compound  space group  case  lab value  method  remark  result
an O vacancy near the interface of HfO2/SiO2 on Si(001)  -  0.4 Å into the amorphous SiO2 from interface 3, the second interface of SiO2 with HfO2, at a site bonded to 2 Hf + 1 Si  -  TASK  one site in one model; one charge is only metastable; not converged with the cell's size; the same calculation in HSE06 missed its lab check  +2/0 trap level above the silicon valence band edge -0.46 eV
slab model of the monoclinic Hf0.5Zr0.5O2 (001) surface (P21/c, free-standing, 6 cation layers)  -  Hf and Zr in alternate planes, 2×1 cell, bare, doped with 1 Ta for Hf and 1 N for O per 53 Å² cell, dopants in the outermost cation layer at the face with the lower vacuum level before doping  -  r2SCAN+rVV10  not checked against measurements  average effective coordination number of Ta 5.1; ⟨d_bond⟩ of Ta 1.982 Å; average atoms-in-molecules (AIM) charge on tantalum 2.81 e; mean cation-only coordination number of N 4; ⟨d_bond⟩ of N 2.180 Å; average atoms-in-molecules (AIM) charge on nitrogen -1.67 e
Pd2Si  P-62m  Ca on Si's site, the lowest of the inequivalent sites, rich limits set by the pure elements or spontaneous vacancies, ignoring other compounds  -  RPBE on r2SCAN geometries  not checked against measurements  solution energy of Ca under Pd-rich conditions, relative to bulk Ca -1.16 eV; solution energy of Ca under Si-rich conditions, relative to bulk Ca 0.82 eV
B at the Σ19 (116)[1-10] symmetric tilt grain boundary in bcc W  -  most stable site, one solute atom per 0.62 nm²  -  r2SCAN meta-GGA  -  d_min(B-W) at the B solute 2.29 Å; Bader charge on the B solute atom -1.14 e; Voronoi polyhedral volume of the B solute atom 11.8 Å^3
(354)-oriented Co surface  Fm-3m, #225  miscut from (111), without reconstruction  Co (fcc, Fm-3m): work function = 5 eV  LDA on rescaled PBEsol geometries  not checked against measurements  work function Φ 5.06 eV
amorphous In-Zn mixed oxide with a molar In-to-Zn ratio of 1:5  -  Zn atom (bonded to 4 O; 3.05 Å from the defect) at an O vacancy holding one H (charge -1; as H on metal; the missing O was bonded to 1 In and 3 Zn; nearest metals Zn at 1.8 Å, Zn at 2.0 Å, Zn at 2.2 Å, In at 2.7 Å and Zn at 3.0 Å)  -  HSE06 on r2SCAN geometries  such values missed their lab check; a learned potential made the glass; it may ionize in a larger cell; metals trap two of the electrons, and in HSE06 such forms are almost never as stable as charge +1; includes a lasting rearrangement of the glass  C_Q(⁶⁷Zn) 28.4 MHz
gas-phase protolysis SiH(N(CH3)2)3 + N2H4 → Si(N(CH3)2)3(NHNH2) + H2  -  -  -  ωB97X-D3(BJ)  -  length of the new silicon–nitrogen bond in the first reaction product 1.73 Å; Mayer bond order of the first product's new silicon–nitrogen bond 1.23; Hirshfeld stockholder charge on the first product's silicon atom 0.46 e; H–H bond distance (new bond, second product) 0.76 Å; MBO(H–H) for the new bond in product 2 1.00
gas-phase dissociative ionization e⁻ + Pt(CO)2(CNMe) → Pt(CO)2⁺ + CNMe + 2 e⁻  -  CNMe: methyl isocyanide  -  CCSD(T)//ωB97X-D3(BJ)  not checked against measurements  reaction threshold energy from thermochemistry at 0 K 10.15 eV